First-principles data

[PBEsol] ordered Hf₀.₅Ti₀.₅PdW (Imm2): wavenumber of the lowest-lying optical phonon at the Brillouin zone centre (negative if imaginary) = -33.20 cm^-1
[r²SCAN] ordered Ga₀.₂Al₀.₈N (I4̄), at 10 GPa: wavenumber of the lowest-lying optical phonon at the Brillouin zone centre (negative if imaginary) = 263.2 cm^-1, direction-averaged lattice contribution to the thermal conductivity at 300 K = 127.5 W m-1 K-1, κL (⊥ c, 300 K) = 131.2 W m-1 K-1, c-axis κ_lat at 300 K = 120.0 W m-1 K-1, average lattice thermal conductivity of the isotopically pure crystal at 300 K = 132.8 W m-1 K-1
[MACE-MPA-0 (machine-learned potential)] CoPd₅GeSi₂ (Amm2): wavenumber of the lowest-lying optical phonon at the Brillouin zone centre (negative if imaginary) = 47.99 cm^-1
[optPBE-vdW] rhombohedral graphite (C) (R3̄m), at 1.5 GPa: wavenumber of the lowest-lying optical phonon at the Brillouin zone centre (negative if imaginary) = 851.1 cm^-1
[r²SCAN] Ag₃NbS₂Te₂ (C2): wavenumber of the lowest-lying optical phonon at the Brillouin zone centre (negative if imaginary) = 24.01 cm^-1
[LDA] Sn3InO (Pm-3m), +2% biaxial strain in the (001) plane, other dimensions held: wavenumber of the lowest-lying optical phonon at the Brillouin zone centre (negative if imaginary) = -189.7 cm^-1
[r²SCAN+D3(BJ)] ordered W₀.₅Mo₀.₅S₂ (P6̄m2): wavenumber of the lowest-lying optical phonon at the Brillouin zone centre (negative if imaginary) = 28.99 cm^-1
[HSE06+D3] Mg2Al2S2Se3 (P-3m1): wavenumber of the lowest-lying optical phonon at the Brillouin zone centre (negative if imaginary) = 37.46 cm^-1
[r²SCAN] KCaSb (P6₃/mmc): wavenumber of the lowest-lying optical phonon at the Brillouin zone centre (negative if imaginary) = 77.73 cm^-1, direction-averaged lattice contribution to the thermal conductivity at 300 K = 1.672 W m-1 K-1, κL (⊥ c, 300 K) = 1.815 W m-1 K-1, c-axis κ_lat at 300 K = 1.387 W m-1 K-1, average lattice thermal conductivity of the isotopically pure crystal at 300 K = 1.681 W m-1 K-1
[PBEsol] LuHfSbO₆ (P312), on the lattice of LaHfSbO6: wavenumber of the lowest-lying optical phonon at the Brillouin zone centre (negative if imaginary) = 74.11 cm^-1, ε∞ (isotropic average) = 4.281, n_avg (long-wavelength limit, mean over directions) = 2.069, birefringence (ne − no) = -0.171
[r²SCAN] Ga₂Al₅Sb₇ (R3m): wavenumber of the lowest-lying optical phonon at the Brillouin zone centre (negative if imaginary) = 29.18 cm^-1, direction-averaged lattice contribution to the thermal conductivity at 300 K = 36.26 W m-1 K-1, κL (⊥ c, 300 K) = 40.38 W m-1 K-1, c-axis κ_lat at 300 K = 28.01 W m-1 K-1, average lattice thermal conductivity of the isotopically pure crystal at 300 K = 37.21 W m-1 K-1
[PBEsol] ScTiCu₄GaAl (P4/mmm): wavenumber of the lowest-lying optical phonon at the Brillouin zone centre (negative if imaginary) = 63.12 cm^-1, phonon-limited basal-plane resistivity at 300 K = 15.93 micro-ohm cm, c-axis ρe-ph at 300 K = 15.99 micro-ohm cm, electron-phonon coupling strength λ = 0.230, electron mean free path at 300 K = 10.64 nm
[PBEsol] AlIn3NP3 (Cm), +2.4% shear strain between [100] and [010]: wavenumber of the lowest-lying optical phonon at the Brillouin zone centre (negative if imaginary) = 52.04 cm^-1
[PBEsol] Ba₃As₂O₈ (R3̄m): wavenumber of the lowest-lying optical phonon at the Brillouin zone centre (negative if imaginary) = 38.86 cm^-1
[PBEsol] Cs4Cu4Te3Se (Cm), -4.5% uniaxial strain along [100]: wavenumber of the lowest-lying optical phonon at the Brillouin zone centre (negative if imaginary) = 15.22 cm^-1, ε∞ (isotropic average) = 4.862, n_avg (long-wavelength limit, mean over directions) = 2.205
[PBEsol] ordered Ga₀.₇₅Al₀.₂₅P₀.₅As₀.₅ (R3m): wavenumber of the lowest-lying optical phonon at the Brillouin zone centre (negative if imaginary) = 53.56 cm^-1, direction-averaged lattice contribution to the thermal conductivity at 300 K = 30.40 W m-1 K-1, κL (⊥ c, 300 K) = 34.74 W m-1 K-1, average lattice thermal conductivity of the isotopically pure crystal at 300 K = 31.16 W m-1 K-1
[vdW-DF3-opt1] LaCu4In (F-43m): wavenumber of the lowest-lying optical phonon at the Brillouin zone centre (negative if imaginary) = 102.6 cm^-1
[PBEsol] In2S3 (R-3c), +1% biaxial strain in the (10-10) plane, other dimensions held: wavenumber of the lowest-lying optical phonon at the Brillouin zone centre (negative if imaginary) = 61.31 cm^-1
[PBEsol] SrSnO₃ (Cmcm), -0.8% uniaxial strain along [100]: wavenumber of the lowest-lying optical phonon at the Brillouin zone centre (negative if imaginary) = 89.25 cm^-1, ε∞ (isotropic average) = 4.349, n_avg (long-wavelength limit, mean over directions) = 2.086
[PBEsol] Sn5CdSe6 (C2/m): wavenumber of the lowest-lying optical phonon at the Brillouin zone centre (negative if imaginary) = 40.37 cm^-1
[BEEF-vdW] MgAuCuSn (F4̄3m), on the lattice of MgNiCuSn: wavenumber of the lowest-lying optical phonon at the Brillouin zone centre (negative if imaginary) = 116.9 cm^-1
[r²SCAN] ScNi4Au (F-43m), +3.6% uniaxial strain along [111], other dimensions held: wavenumber of the lowest-lying optical phonon at the Brillouin zone centre (negative if imaginary) = 99.21 cm^-1
[PBEsol] In₇P₂AsSb₄ (R3m): wavenumber of the lowest-lying optical phonon at the Brillouin zone centre (negative if imaginary) = 21.36 cm^-1, direction-averaged lattice contribution to the thermal conductivity at 300 K = 7.574 W m-1 K-1, κL (⊥ c, 300 K) = 8.142 W m-1 K-1, average lattice thermal conductivity of the isotopically pure crystal at 300 K = 7.597 W m-1 K-1
[PBEsol] SrAg₂Se₂ (I4/mmm): wavenumber of the lowest-lying optical phonon at the Brillouin zone centre (negative if imaginary) = 47.95 cm^-1
[PBEsol] CuAlSnTe4 (I-4): wavenumber of the lowest-lying optical phonon at the Brillouin zone centre (negative if imaginary) = 51.07 cm^-1
[PBEsol] Zr₂N₂Te (P6₃/mmc), -2% biaxial strain in the (0001) plane: wavenumber of the lowest-lying optical phonon at the Brillouin zone centre (negative if imaginary) = 69.71 cm^-1
[PBEsol] Ag₂VPO₆ (C2/m): wavenumber of the lowest-lying optical phonon at the Brillouin zone centre (negative if imaginary) = 14.22 cm^-1, ε∞ (isotropic average) = 5.341, n_avg (long-wavelength limit, mean over directions) = 2.311
[r²SCAN] CdHfO3 (Cmcm): wavenumber of the lowest-lying optical phonon at the Brillouin zone centre (negative if imaginary) = 44.00 cm^-1
[r²SCAN] MgHfN₂ (R3̄m): wavenumber of the lowest-lying optical phonon at the Brillouin zone centre (negative if imaginary) = 162.8 cm^-1, direction-averaged lattice contribution to the thermal conductivity at 300 K = 20.35 W m-1 K-1, κL (⊥ c, 300 K) = 23.46 W m-1 K-1, c-axis κ_lat at 300 K = 14.11 W m-1 K-1, average lattice thermal conductivity of the isotopically pure crystal at 300 K = 20.71 W m-1 K-1
[HSE06] Ba4AsSe2Br (P2/m): wavenumber of the lowest-lying optical phonon at the Brillouin zone centre (negative if imaginary) = 51.56 cm^-1
[r²SCAN] ordered Mg₀.₅Cd₀.₅Ga₂O₄ (F4̄3m): wavenumber of the lowest-lying optical phonon at the Brillouin zone centre (negative if imaginary) = 135.4 cm^-1, direction-averaged lattice contribution to the thermal conductivity at 300 K = 10.65 W m-1 K-1, average lattice thermal conductivity of the isotopically pure crystal at 300 K = 10.78 W m-1 K-1
[r²SCAN] AlSiCN (P3m1), -1.5% biaxial strain in the (11-20) plane: wavenumber of the lowest-lying optical phonon at the Brillouin zone centre (negative if imaginary) = 257.2 cm^-1, direction-averaged lattice contribution to the thermal conductivity at 300 K = 341.6 W m-1 K-1, κL (⊥ c, 300 K) = 381.8 W m-1 K-1, c-axis κ_lat at 300 K = 261.1 W m-1 K-1, average lattice thermal conductivity of the isotopically pure crystal at 300 K = 353.6 W m-1 K-1